* clean GaAs(110) surface, etch step PF3(g) → F (on 1 Ga) + PF2 (on 1 As) (PF3 breaking its P-F bond), 1.35 nm² cell: r2SCAN+rVV10 (remark: so low a frequency is only rough) lower bound for the imaginary wavenumber at the transition state 48 cm-1
* (100) surface of Si$_{0.5}$Ge$_{0.5}$ in the 2×1 reconstruction with one H at each end of every dimer, etch step (*GeH)(*Si)2Si(OH) + H2O(g) + H2O(g) → (*Si)2Si(OH)2 + *GeH2 + H2O(g) (H2O breaking the Si-Ge dimer bond, with a second H2O as the proton's relay), at the Si that starts bonded to O at 1.66, Si at 2.35, Si at 2.36 and Ge at 2.47 Å, whose 2.47 Å bond breaks, 1.22 nm² cell: r2SCAN+rVV10 (remark: one random arrangement of the alloy; the saddle may be that of another motion; so low a frequency is only rough) lower bound for the imaginary wavenumber at the transition state 85 cm-1
* OH-terminated α-cristobalite SiO$_2$(101) with 4.9 OH nm⁻² as single silanols, reaction O-TaCl4* + H2 → O-TaHCl3* + HCl (co-reactant's ligand exchange; following O-H* + TaCl5 → O-TaCl4* + HCl; the grafted Ta is bonded to one O and one OH of the surface), 1.63 nm² cell: r2SCAN+rVV10 (remark: so low a frequency is only rough) imaginary wavenumber of the transition state (lower limit) 83 cm-1
* Si(100)-(2×1):H (one H per dimer atom), reaction Si-H* + MgCp2 → Si-C5H5* + MgH(C5H5) (ligand's swap with surface hydrogen), 1.18 nm² cell: r2SCAN+rVV10 (remark: so low a frequency is only rough) imaginary wavenumber of the transition state (lower limit) 144 cm-1